Simulation summary

compound; system; functional; remark; result
clean tungsten (110) surface; ordered monolayer of the carboxylic acid C12H24O3 (R-COOH → RCOO* + ½ H2, R = 11-hydroxyundecyl), 4.04 molecules per nm², 2 per cell; r2SCAN+rVV10 on rev-vdW-DF2 geometries; "not checked against measurements; a carboxylate has bent over, and binds through its carbon too"; energy change per molecule on reaction of the gas with the uncoated surface (negative if energy is released) -3.24 eV
bare Rh(111); ordered monolayer of the phosphonic acid C6H2F5O3P (R-PO(OH)2 → RPO3H* + ½ H2, R = pentafluorophenyl), 2.68 molecules per nm², 1 per cell; BEEF-vdW on rev-vdW-DF2 geometries; not checked against measurements; "energy change per molecule on reaction of the gas with the uncoated surface (negative if energy is released) -1.17 eV; surface work function prior to functionalisation 5.35 eV"
unmodified TiC (100) surface; ordered monolayer of the thiol C6H6S (R-SH → RS* + ½ H2, R = phenyl), 4.29 molecules per nm², 2 per cell; rev-vdW-DF2; not checked against measurements; "energy change per molecule on reaction of the gas with the uncoated surface (negative if energy is released) -0.96 eV; grafting energy per unit area from the vapour onto the ungrafted surface (negative = favourable) -4.1 eV/nm²; surface work function prior to functionalisation 4.68 eV"
fully OH-capped 4H-SiC(0001) surface, one OH per topmost Si; ordered monolayer of the silanetriol C12H25F3O3Si (O-H* + R-Si(OH)3 → O-Si(OH)2R* + H2O, R = 12,12,12-trifluorododecyl), 3.49 molecules per nm², 2 per cell; BEEF-vdW on rev-vdW-DF2 geometries; "not checked against measurements; on the hexagonally stacked one of this polytype's two terraces; the silanes aren't cross-linked"; energy change per molecule on reaction of the gas with the uncoated surface (negative if energy is released) -0.81 eV
unpassivated (110) face of rutile-structured GeO2; ordered monolayer of the phosphonic acid C6H7O3P (R-PO(OH)2 → RPO3H* + H*, R = phenyl, H* on a surface anion), 2.8 molecules per nm², 1 per cell; BEEF-vdW on rev-vdW-DF2 geometries; "not checked against measurements; sensitive to the slab's thickness"; energy change per molecule on reaction of the gas with the uncoated surface (negative if energy is released) -2.51 eV
clean rhenium (0001) surface; ordered monolayer of the amine C4H11N (R-NH2 → RNH2*, R = butyl), 3.81 molecules per nm², 1 per cell; optB88-vdW on rev-vdW-DF2 geometries; not checked against measurements; energy change per molecule on reaction of the gas with the uncoated surface (negative if energy is released) -1.43 eV
clean silver (111) surface; ordered monolayer of the carboxylic acid C12H24O3 (R-COOH → RCOO* + ½ H2, R = 11-hydroxyundecyl), 3.97 molecules per nm², 2 per cell; rev-vdW-DF2; not checked against measurements; "energy change per molecule on reaction of the gas with the uncoated surface (negative if energy is released) -1.19 eV; grafting energy per unit area from the vapour onto the ungrafted surface (negative = favourable) -4.7 eV/nm²; surface work function prior to functionalisation 4.78 eV"
bare WC(0001), ending in W; ordered monolayer of the phosphonic acid C4H11O3P (R-PO(OH)2 → RPO3H* + ½ H2, R = butyl), 4.55 molecules per nm², 1 per cell; rev-vdW-DF2; not checked against measurements; "energy change per molecule on reaction of the gas with the uncoated surface (negative if energy is released) -3.18 eV; grafting energy per unit area from the vapour onto the ungrafted surface (negative = favourable) -14.5 eV/nm²; surface work function prior to functionalisation 5.12 eV"
clean nickel (111) surface; ordered monolayer of the carboxylic acid C11H5F17O2 (R-COOH → RCOO* + ½ H2, R = 1H,1H,2H,2H-perfluorodecyl), 2.4 molecules per nm², 1 per cell; optB88-vdW on rev-vdW-DF2 geometries; not checked against measurements; energy change per molecule on reaction of the gas with the uncoated surface (negative if energy is released) -2.03 eV
bare NiAl(110); ordered monolayer of the thiol C8H18S (R-SH → RS* + ½ H2, R = octyl), 4.33 molecules per nm², 1 per cell; rev-vdW-DF2; not checked against measurements; "energy change per molecule on reaction of the gas with the uncoated surface (negative if energy is released) -1.75 eV; grafting energy per unit area from the vapour onto the ungrafted surface (negative = favourable) -7.6 eV/nm²; surface work function prior to functionalisation 4.97 eV"
unmodified AlN (10-10) surface; ordered monolayer of the thiol C6HF5S (R-SH → RS* + H*, R = pentafluorophenyl, H* on a surface anion), 2.59 molecules per nm², 2 per cell; rev-vdW-DF2; not checked against measurements; "energy change per molecule on reaction of the gas with the uncoated surface (negative if energy is released) -3.52 eV; grafting energy per unit area from the vapour onto the ungrafted surface (negative = favourable) -9.1 eV/nm²"
clean aluminum (111) surface; ordered monolayer of the thiol C11H25NS (R-SH → RS* + ½ H2, R = 11-aminoundecyl), 4.84 molecules per nm², 1 per cell; r2SCAN+rVV10 on rev-vdW-DF2 geometries; "not checked against measurements; a thicker slab binds a little more weakly"; energy change per molecule on reaction of the gas with the uncoated surface (negative if energy is released) -2.04 eV
bare Ru(0001); ordered monolayer of the carboxylic acid C7HF5O2 (R-COOH → RCOO* + ½ H2, R = pentafluorophenyl), 3.97 molecules per nm², 2 per cell; optB88-vdW on rev-vdW-DF2 geometries; not checked against measurements; energy change per molecule on reaction of the gas with the uncoated surface (negative if energy is released) -2.14 eV
clean iridium (111) surface; ordered monolayer of the phosphonic acid C2H7O3P (R-PO(OH)2 → RPO3H* + ½ H2, R = ethyl), 3.93 molecules per nm², 1 per cell; rev-vdW-DF2; "not checked against measurements; a thicker slab probably binds a little more strongly"; "energy change per molecule on reaction of the gas with the uncoated surface (negative if energy is released) -1.44 eV; grafting energy per unit area from the vapour onto the ungrafted surface (negative = favourable) -5.6 eV/nm²"
unmodified RuO2 (110) surface; ordered monolayer of the sulfonic acid C8H18O3S (R-SO3H → RSO3* + H*, R = octyl, H* on a surface anion), 2.55 molecules per nm², 1 per cell; rev-vdW-DF2; "not checked against measurements; r2SCAN+rVV10's magnetism here may be an artefact; without spin, though the layer may be magnetic"; "energy change per molecule on reaction of the gas with the uncoated surface (negative if energy is released) -3.62 eV; grafting energy per unit area from the vapour onto the ungrafted surface (negative = favourable) -9.2 eV/nm²"
bare GaN(10-10); ordered monolayer of the amine C6H7N (R-NH2 → RNH2*, R = phenyl), 2.43 molecules per nm², 2 per cell; r2SCAN+rVV10 on rev-vdW-DF2 geometries; "not checked against measurements; protons moved, so the layer isn't quite the equation's product"; energy change per molecule on reaction of the gas with the uncoated surface (negative if energy is released) -2.79 eV